1. WAsI [P-6m2]: SCAN theoretical band-gap energy 0.00 eV
2. ordered GeZr0.5Ti0.5O3 [I4mm]: PBEsol+U theoretical band-gap energy 1.58 eV
3. MoW2O9 [Cmmm], +3% uniaxial strain along [001]: PBE theoretical band-gap energy 0.27 eV
4. Sn2Si6C7Ge [P3m1], +0.8% biaxial strain in the (0001) plane: PBE theoretical band-gap energy 0.00 eV
5. HgZn2Te3 [I-4m2]: HSE06@PBE theoretical band-gap energy 1.27 eV
6. MgCd2Se3 [P21]: PBEsol (remark: doubtful: it relaxed to a cell whose proportions differ from the given one's by over 8%) theoretical band-gap energy 1.15 eV
7. BiSb3Te6, sheet: HSE06@PBE theoretical band-gap energy 1.11 eV
8. Sn4Cu9Ag3 [Pm], +4.5% uniaxial strain along [001]: PBE theoretical band-gap energy 0.00 eV